Computed values

Sb$_{4}$Se$_{3}$Te$_{3}$ (space group No. 6) / DFT-LDA (remark: doubtful: it includes the strain energy of another functional's geometry) / energy of formation: -0.12 eV/atom
germanium(IV) nitride (Ge$_{3}$N$_{4}$) (space group No. 220) / DFT (PBE) (remark: doubtful: it includes the strain energy of another functional's geometry) / energy of formation: 0.08 eV/atom; vs expt.: Ge3N4 (phase not stated): formation enthalpy = -65.3 kJ/mol (298 K)